Calculated properties

formula; symmetry; case; method; lowest zone-centre optic mode frequency (negative when imaginary) [1/cm]
Ta₂V₃Re intermetallic; R3̄m; -; PET-OMat-S (machine-learned potential); 138.0
Nb₈Ni₃Ru intermetallic; C2/m; -1% isotropic strain within the (001) plane; r2SCAN meta-GGA; 88.31